According to PBEsol+DMFT, a (11-20)-oriented film of TiAgIn (thickness: approx. 9 Å) has a computed VBM–CBM gap of 0.0 eV.

According to HSE06+D3(BJ), Mo2ReS5Te in Cm has a computed VBM–CBM gap of 0.0 eV.

At the GFN1-xTB (tight binding) level, SnGe2Si5 in I-42m (remark: doubtful: the gap is so narrow that the bands may be crossed or inverted) shows a computed VBM–CBM gap of 0.1 eV.

At the HSEsol+SOC level, the (110) surface of IrRh2Pt in P4/mmm (9.6 Å film) shows a computed VBM–CBM gap of 0.0 eV.

According to HISS, the (100) surface of TaMo in C2/m (4.0 Å film) has a computed VBM–CBM gap of 0.0 eV.

At the HSE12s+SOC level, a (11-20) slab of HfZr2 in P6/mmm (9.9-Å-thick slab) shows a computed VBM–CBM gap of 0.0 eV. As measured, bulk HfZr2 (phase not stated) has a band gap of 0 eV (a metal, no gap).

According to HSE06, a (001) slab of TiGa in I41/amd (9.6-Å-thick slab) has a computed VBM–CBM gap of 0.0 eV.

At the LDA level, the (11-20) surface of NbTi2C3 in P-3m1 (9.2 Å film) shows a computed VBM–CBM gap of 0.0 eV.